First-principles data

compound, space group, theory, result
AuAg14Mg, Amm2, r²SCAN, Ag 4d electron count per atom (filled states) 9.9; centroid of the occupied Ag 4d PDOS (EF = 0) -4.84 eV; Au 5d electron count per atom (filled states) 9.8; centroid of the occupied Au 5d PDOS (EF = 0) -4.57 eV
SnPdSe4, C2/m, r²SCAN+rVV10, C46 -6.6 GPa
Zn2MgBi3O8, P-1, r²SCAN, average Bi Bader charge 1.98 e; average Mg Bader charge 1.76 e; average Zn Bader charge 1.28 e; average O Bader charge -1.28 e
SnCoZr, Pnma, r²SCAN, NN Co–Sn separation 2.54 Å; NN Zr–Co separation 2.68 Å
Ca2SrBa3S6, C2/m, r²SCAN+rVV10, C44 40.8 GPa; C55 40.9 GPa; C66 30.2 GPa; C15 -11.5 GPa; C25 11.5 GPa; C35 0.0 GPa
PdLa2Ge3, Pmm2, r²SCAN, N_5d(EF) of La in states/(eV·La atom) 0.48; N_4f(EF) of La in states/(eV·La atom) 0.059; N_4d(EF) of Pd in states/(eV·Pd atom) 0.13; N_4s(EF) of Ge in states/(eV·Ge atom) 0.031; N_4p(EF) of Ge in states/(eV·Ge atom) 0.17
FrRa2Nb3O10, P4/mmm, r²SCAN, Nb 4d electron count per atom (filled states) 2.6; occupied Nb 4d band center relative to the valence band maximum -3.46 eV; O 2p electron count per atom (filled states) 5.0; occupied O 2p band center relative to the valence band maximum -2.13 eV
MnCu2AsO6, P1, r²SCAN+U, me* (DOS) 1.3 mₑ; effective density of states in the conduction band at 300 K 3.7e+19 per cm³; spacing of the two lowest conduction bands in the spin channel of the CBM 0.37 eV; energy separation to the opposite-spin conduction band minimum 0.36 eV; hole mass 4.0 mₑ; density of states effective mass of holes 4.3 mₑ